Calculated properties

Calculations on Ba3ZrTi2O9 [P4/mmm] (ε_biax = +0.5% in the (001) plane) with PBEsol yield an out-of-plane strain normal to (001) of -0.300 %.

With PBEsol, we obtain for LuIn2GaO6 [P-6m2] an effective mass of electrons of 0.20 m_e.

With PBE, we obtain for LuCr4Cd8 [I4/mmm] a unit-cell edge length a of 10.02 Å and a c-axis length of 5.308 Å.

Calculations on Ga3PAsSb [Imm2] with PBE yield a bulk modulus B0 of 58 GPa.

With PBEsol, we obtain for tetragonal SrTiO3 (uniaxial [001] strain of +2%, laterally clamped) a strain energy Es of 4.744 meV per atom and a longitudinal stress in uniaxial tension (+) or compression (−) of 6.242 GPa.

Calculations on TiSn3O6 [P4/mmm] with PBE (remark: doubtful: it includes the strain energy of another functional's geometry) yield an enthalpy of formation of -1.7 eV per atom.

With r2SCAN, we obtain for Cu2AuIn2 [P3m1] (ε_biax = +1% in the (10-10) plane) a calculated band gap of 0.0 eV.

Calculations on a 2D slab of ScSbSeTe2 (biaxial strain ε∥ = +4%) with PBEsol yield a hole conductivity effective mass (directional harmonic mean) of 0.217 m_e, a strain energy Es of 22.56 meV per atom and an average in-plane stress (tensile positive) of 2.880 N/m.